crystal, system, theory, remark, result
antiparallel HfS2 homobilayer switching from AbC AcB to AbC BaC stacking by interlayer sliding, "at +2% biaxial strain, sites lettered from the bottom, anions in capitals", HSE06-D3(BJ) on r²SCAN+rVV10 geometries, not checked against measurements, change in the electrostatic potential step (vacuum above minus below) -16.8 mV; switchable 2D polarization (half the magnitude of the change in the vertical dipole per area) 0.074 pC/m
"Al(CH3)3I* dissociation to Al(CH3)3* + I* on the (110) face of the γ phase of TiAl, Al-terminated", -, optB88-vdW//rev-vdW-DF2, "the same calculation in rev-vdW-DF2 missed its lab check; only an estimate, as no saddle converged", activation barrier from the adsorbed reactant 0.26 eV